First-principles data

Rb$_{4}$ZnBi$_{2}$ [R-3m] | r²SCAN shifted to the HSE06 gap + spin-orbit coupling | n(0) 2.52 | ion-clamped dielectric constant 6.37 | n(589 nm) 2.93 | optical anisotropy Δn in the long-wavelength limit 0.637 | Δn at 589 nm 0.906 | E$_{onset}$ (direct absorption, α = 1/μm) 1.26 eV